First-principles data

crystal	theory	remark	static dielectric constant
a-HfO2-SiO2-ZrO2 (26 mol% SiO2 and 7 mol% ZrO2, balance HfO2)	r2SCAN	a learned potential made the glass	14.175
a-HfO2-TiO2-Ta2O5 (35.8 mol% TiO2 and 15.6 mol% Ta2O5, balance HfO2)	r2SCAN	a learned potential made the glass	21.127
a-Sn0.44In0.29Ga0.27O1.72	r2SCAN	a learned potential made the glass	14.741
amorphous Ge14S47Se23Te16	r2SCAN+rVV10	a learned potential made the glass	10.6
a-Se77Ge15Te8	r2SCAN	a learned potential made the glass	10.832
a-Si0.53Mg0.47O0.64N0.59	r2SCAN	a learned potential made the glass	8.585
amorphous Ta2O5/Nb2O5-doped Al2O3 (14 mol% Ta2O5 and 5 mol% Nb2O5)	r2SCAN	a learned potential made the glass	10.766
amorphous SnO2/Al2O3-doped ZnO (13.7 mol% SnO2 and 5.3 mol% Al2O3)	r2SCAN	a learned potential made the glass	13.184
amorphous Zr54Al46 oxide	r2SCAN	a learned potential made the glass	16.626
a-Se39Si29Ge21Te11	r2SCAN	a learned potential made the glass	11.086
a-S38Ge37Te25	r2SCAN	a learned potential made the glass	13.340
a-Al2O3-CaO-SiO2 (35.1 mol% Al2O3 and 17.6 mol% SiO2, balance CaO)	r2SCAN	a learned potential made the glass	9.305